When Sc6Li2CdGa3 (Immm, No. 71) is calculated with PET-OMAD-S (machine-learned potential), the shear sound speed (polycrystalline) is 2.910 km s⁻¹ and the elastic-constant Debye temperature T_D is 361.4 K.

When Cu3AgSi2Se6 (P1, No. 1) is calculated with PET-OMat-S (machine-learned potential), the shear sound speed (polycrystalline) is 2.112 km s⁻¹ and the elastic-constant Debye temperature T_D is 250.6 K.

When ordered CaSe0.8Te0.2 (Immm, No. 71) is calculated with PBEsol, the shear sound speed (polycrystalline) is 2.828 km s⁻¹ and the elastic-constant Debye temperature T_D is 313.0 K.

We ran SevenNet-0 (machine-learned potential) on AgInGa4Te3SSe4 (Cm, No. 8) and found that its shear sound speed (polycrystalline) is 1.508 km s⁻¹ and its elastic-constant Debye temperature T_D is 164.8 K.

When Ga2B2AsBi3 (C2) is calculated with PET-OMAD-S (machine-learned potential), the shear sound speed (polycrystalline) is 2.127 km s⁻¹ and the elastic-constant Debye temperature T_D is 246.8 K.

We ran PET-OMAD-S+D3(BJ) (machine-learned potential) on ordered Al2Se1.5S1.5 (P1, No. 1) and found that its shear sound speed (polycrystalline) is 2.780 km s⁻¹ and its elastic-constant Debye temperature T_D is 328.9 K.

When K2InGaH4 (Amm2, No. 38) is calculated with PBEsol, the shear sound speed (polycrystalline) is 1.951 km s⁻¹ and the elastic-constant Debye temperature T_D is 240.5 K.

When Pd7Au (C2/m, No. 12) is calculated with PET-MAD-S 1.6 (machine-learned potential), the shear sound speed (polycrystalline) is 1.748 km s⁻¹ and the elastic-constant Debye temperature T_D is 236.8 K.

When TiCuZnGe (Pmmm, No. 47) is calculated with PBEsol, the shear sound speed (polycrystalline) is 3.151 km s⁻¹ and the elastic-constant Debye temperature T_D is 434.8 K.

When Ca2EuLa3Zn3In3 (Imm2, No. 44) is calculated with PET-OMat-S (machine-learned potential), the shear sound speed (polycrystalline) is 1.849 km s⁻¹ and the elastic-constant Debye temperature T_D is 200.5 K.

When YInGaAlN4 (Pm) is calculated with PET-OMAD-S (machine-learned potential), the shear sound speed (polycrystalline) is 3.103 km s⁻¹ and the elastic-constant Debye temperature T_D is 435.6 K.

When Au3NbSe2STe (Cm, No. 8) is calculated with PET-OMat-S+D3(BJ) (machine-learned potential), the shear sound speed (polycrystalline) is 1.423 km s⁻¹ and the elastic-constant Debye temperature T_D is 157.5 K.

We ran PBEsol on Sc2InAl2GaN6 (Pm, No. 6) and found that its shear sound speed (polycrystalline) is 4.880 km s⁻¹ and its elastic-constant Debye temperature T_D is 744.1 K.

We ran HSE06 on HfTaRh2 (P-1, No. 2) and found that its shear sound speed (polycrystalline) is 1.890 km s⁻¹ and its elastic-constant Debye temperature T_D is 248.7 K.

When BaSrMgAs2 (Cmc21) is calculated with SG4, the shear sound speed (polycrystalline) is 2.347 km s⁻¹ and the elastic-constant Debye temperature T_D is 250.6 K.

We ran r2SCAN on Mg2V2O7 (C2/m, No. 12) and found that its shear sound speed (polycrystalline) is 3.825 km s⁻¹ and its elastic-constant Debye temperature T_D is 557.1 K.